* triclinic C16H22O8 (P-1), external pressure of 2 GPa: evGW@r2SCAN calculated bandgap energy 6.04 eV
* CdIn2SnAs3P (Cm), Cm order with 50% unlike pairs: HSE calculated bandgap energy 0.32 eV
* trigonal Bi1 Cl6 K1 Mn1 (P312), antiferromagnetic order between adjacent (10-10) planes: HSE calculated bandgap energy 4.76 eV
* CaIn2Sb (P4/mmm): sX-LDA calculated bandgap energy 0.00 eV